When the vapor-phase elimination of atomic H from SbHBr₂ to give SbBr₂ is calculated with PBE0-D3(BJ)//ωB97X-D3(BJ) (remark: not checked against measurements), the bond dissociation energy at 0 K is 2.47 eV.